{"compound": "hexagonal AuBiO₂", "space_group": "P6₃/mmc", "method": "GGA-PBEsol", "elastic modulus C13 [GPa]": 99.91, "elastic modulus C33 [GPa]": 205.8, "elastic modulus C44 [GPa]": 3.61, "median energy of optical excitations [eV]": 4.918, "Poisson's ratio (Hill)": 0.437}
{"compound": "tetragonal B₄N₅Sc", "space_group": "I-4", "method": "r²SCAN", "elastic modulus C13 [GPa]": 207.5, "elastic modulus C33 [GPa]": 528.6, "elastic modulus C44 [GPa]": 170.4, "Poisson's ratio (Hill)": 0.285, "longitudinal sound velocity vl (polycrystalline) [km/s]": 11.72, "isotropic aggregate VS [km/s]": 6.422}
{"compound": "Co2Pt4AuCu", "space_group": "P4mm", "method": "GGA-PBEsol", "elastic modulus C13 [GPa]": 193.2, "elastic modulus C33 [GPa]": 292.6, "elastic modulus C44 [GPa]": 86.54, "maximum local spin moment [Bohr magnetons]": 1.956, "Poisson's ratio (Hill)": 0.345, "longitudinal sound velocity vl (polycrystalline) [km/s]": 4.456}
{"compound": "rhombohedral F₆KSb", "space_group": "R-3", "method": "HSE06", "elastic modulus C13 [GPa]": 6.08, "elastic modulus C33 [GPa]": 19.56, "elastic modulus C44 [GPa]": 6.15, "Poisson's ratio (Hill)": 0.323, "longitudinal sound velocity vl (polycrystalline) [km/s]": 2.280, "isotropic aggregate VS [km/s]": 1.167}
{"compound": "IrPt", "space_group": "I41/amd", "method": "r²SCAN", "elastic modulus C13 [GPa]": 244.2, "elastic modulus C33 [GPa]": 489.4, "elastic modulus C44 [GPa]": 162.3, "Poisson's ratio (Hill)": 0.307, "longitudinal sound velocity vl (polycrystalline) [km/s]": 4.879, "isotropic aggregate VS [km/s]": 2.575}
{"compound": "Rb2MgCl2Br2", "space_group": "I4/mmm", "method": "LDA", "elastic modulus C13 [GPa]": 12.87, "elastic modulus C33 [GPa]": 49.32, "elastic modulus C44 [GPa]": 3.34, "Poisson's ratio (Hill)": 0.338, "longitudinal sound velocity vl (polycrystalline) [km/s]": 3.370, "isotropic aggregate VS [km/s]": 1.668}
{"compound": "tetragonal Cd₄SSe₂Te", "space_group": "I-42m", "method": "AM05", "elastic modulus C13 [GPa]": 46.75, "elastic modulus C33 [GPa]": 62.52, "elastic modulus C44 [GPa]": 21.82, "Poisson's ratio (Hill)": 0.372, "longitudinal sound velocity vl (polycrystalline) [km/s]": 3.589, "isotropic aggregate VS [km/s]": 1.622}
{"compound": "trigonal Cd₃Mg₃Se₂Te₄", "space_group": "P3m1", "method": "r²SCAN", "elastic modulus C13 [GPa]": 28.30, "elastic modulus C33 [GPa]": 68.98, "elastic modulus C44 [GPa]": 12.52, "Poisson's ratio (Hill)": 0.344, "longitudinal sound velocity vl (polycrystalline) [km/s]": 3.617, "isotropic aggregate VS [km/s]": 1.764}
{"compound": "K2PtC6N6", "space_group": "P-31m", "method": "GGA-PBEsol", "elastic modulus C13 [GPa]": 14.75, "elastic modulus C33 [GPa]": 21.69, "elastic modulus C44 [GPa]": 11.40, "Poisson's ratio (Hill)": 0.340, "longitudinal sound velocity vl (polycrystalline) [km/s]": 3.222, "isotropic aggregate VS [km/s]": 1.586}
{"compound": "Co3Ni2", "space_group": "P4/mmm", "method": "GGA-PBEsol", "elastic modulus C13 [GPa]": 184.6, "elastic modulus C33 [GPa]": 342.9, "elastic modulus C44 [GPa]": 169.7, "maximum local spin moment [Bohr magnetons]": 1.715, "Poisson's ratio (Hill)": 0.284, "longitudinal sound velocity vl (polycrystalline) [km/s]": 6.535}
{"compound": "hexagonal Cs₄Na₂PSb", "space_group": "P-6m2", "method": "GGA-PBEsol", "elastic modulus C13 [GPa]": 8.68, "elastic modulus C33 [GPa]": 13.94, "elastic modulus C44 [GPa]": 9.47, "Poisson's ratio (Hill)": 0.264, "longitudinal sound velocity vl (polycrystalline) [km/s]": 2.426, "isotropic aggregate VS [km/s]": 1.373}
{"compound": "K4Na2AsBi", "space_group": "P-6m2", "method": "r²SCAN", "elastic modulus C13 [GPa]": 6.82, "elastic modulus C33 [GPa]": 29.77, "elastic modulus C44 [GPa]": 8.50, "Poisson's ratio (Hill)": 0.234, "longitudinal sound velocity vl (polycrystalline) [km/s]": 3.241, "isotropic aggregate VS [km/s]": 1.909}
{"compound": "Hf2FeIr2NiAl2", "space_group": "P-4m2", "method": "GGA-PBEsol", "elastic modulus C13 [GPa]": 187.8, "elastic modulus C33 [GPa]": 248.3, "elastic modulus C44 [GPa]": 103.0, "Poisson's ratio (Hill)": 0.352, "longitudinal sound velocity vl (polycrystalline) [km/s]": 4.806, "isotropic aggregate VS [km/s]": 2.296}
{"compound": "rhombohedral I₆Na₂Pd", "space_group": "R-3", "method": "r²SCAN+D3(BJ)", "elastic modulus C13 [GPa]": 10.72, "elastic modulus C33 [GPa]": 20.80, "elastic modulus C44 [GPa]": 8.85, "Poisson's ratio (Hill)": 0.290}
{"compound": "tetragonal Al₄GaSb₅", "space_group": "I-4m2", "method": "GGA-PBEsol", "elastic modulus C13 [GPa]": 39.89, "elastic modulus C33 [GPa]": 80.36, "elastic modulus C44 [GPa]": 37.12, "Poisson's ratio (Hill)": 0.269, "calculated Vickers hardness (empirical relation) [GPa]": 4.421, "longitudinal sound velocity vl (polycrystalline) [km/s]": 4.548}
{"compound": "tetragonal AlFe₂Si", "space_group": "P4/mmm", "method": "HSE06", "elastic modulus C13 [GPa]": 128.0, "elastic modulus C33 [GPa]": 444.4, "elastic modulus C44 [GPa]": 154.0, "Poisson's ratio (Hill)": 0.227, "longitudinal sound velocity vl (polycrystalline) [km/s]": 8.329, "isotropic aggregate VS [km/s]": 4.952}
{"compound": "MnNi4Ge6", "space_group": "I-42m", "method": "r²SCAN", "elastic modulus C13 [GPa]": 74.19, "elastic modulus C33 [GPa]": 211.4, "elastic modulus C44 [GPa]": 40.68, "maximum local spin moment [Bohr magnetons]": 4.246, "Poisson's ratio (Hill)": 0.358, "longitudinal sound velocity vl (polycrystalline) [km/s]": 4.810}
{"compound": "Mg2CdZn2Se5", "space_group": "I-4m2", "method": "GGA-PBEsol", "elastic modulus C13 [GPa]": 46.96, "elastic modulus C33 [GPa]": 72.13, "elastic modulus C44 [GPa]": 25.49, "Poisson's ratio (Hill)": 0.344, "longitudinal sound velocity vl (polycrystalline) [km/s]": 4.195, "isotropic aggregate VS [km/s]": 2.046}
{"compound": "ZnY2GeN4", "space_group": "I-42m", "method": "vdW-DF2", "elastic modulus C13 [GPa]": 83.35, "elastic modulus C33 [GPa]": 132.2, "elastic modulus C44 [GPa]": 36.78, "Poisson's ratio (Hill)": 0.353, "longitudinal sound velocity vl (polycrystalline) [km/s]": 5.422, "isotropic aggregate VS [km/s]": 2.586}
{"compound": "hexagonal CoPdS₂", "space_group": "P-6m2", "method": "GGA-PBEsol", "elastic modulus C13 [GPa]": 87.10, "elastic modulus C33 [GPa]": 457.8, "elastic modulus C44 [GPa]": 28.85, "Poisson's ratio (Hill)": 0.346, "longitudinal sound velocity vl (polycrystalline) [km/s]": 5.427, "isotropic aggregate VS [km/s]": 2.633}
{"compound": "tetragonal AlCuS₂", "space_group": "P4₂/m", "method": "r²SCAN", "elastic modulus C13 [GPa]": 4.43, "elastic modulus C33 [GPa]": 72.23, "elastic modulus C44 [GPa]": 4.14, "Poisson's ratio (Hill)": 0.256, "longitudinal sound velocity vl (polycrystalline) [km/s]": 3.005, "isotropic aggregate VS [km/s]": 1.722}
{"compound": "tetragonal CaGdSSe", "space_group": "P4mm", "method": "GGA-PBEsol", "remark": "not the ground state", "elastic modulus C13 [GPa]": 15.51, "elastic modulus C33 [GPa]": 176.7, "elastic modulus C44 [GPa]": 31.34, "maximum local spin moment [Bohr magnetons]": 6.822, "Poisson's ratio (Hill)": 0.229, "longitudinal sound velocity vl (polycrystalline) [km/s]": 4.842}
{"compound": "Al4P3As", "space_group": "R3m", "method": "GGA-PBEsol", "elastic modulus C13 [GPa]": 44.62, "elastic modulus C33 [GPa]": 159.7, "elastic modulus C44 [GPa]": 38.80, "Poisson's ratio (Hill)": 0.274, "calculated Vickers hardness (empirical relation) [GPa]": 6.656, "longitudinal sound velocity vl (polycrystalline) [km/s]": 7.217}
{"compound": "rhombohedral Lu₂STe", "space_group": "R-3m", "method": "r²SCAN", "elastic modulus C13 [GPa]": 59.09, "elastic modulus C33 [GPa]": 145.1, "elastic modulus C44 [GPa]": 61.61, "Poisson's ratio (Hill)": 0.304, "longitudinal sound velocity vl (polycrystalline) [km/s]": 3.851, "isotropic aggregate VS [km/s]": 2.042}